Simulation summary

Calculations on CoPaO4 in P4/nbm, #125 with r2SCAN+U yield an absolute local spin moment on Co including SOC of 2.91 μB.

With r2SCAN+rVV10, we obtain for Rb2CuICl3 in Aea2 an absolute local spin moment on Cu including SOC of 0.53 μB.

With r²SCAN, we obtain for La4In3Sn in Pmm2, #25 an absolute local spin moment on La including SOC of 0.15 μB and a total spin magnetic moment with spin-orbit coupling of 1.70 μB per formula unit.

Calculations on Cs2KSb2 in C2/c, #15 with r2SCAN+rVV10 yield an absolute local spin moment on Sb including SOC of 0.14 μB and a total spin magnetic moment with spin-orbit coupling of 0.90 μB per formula unit.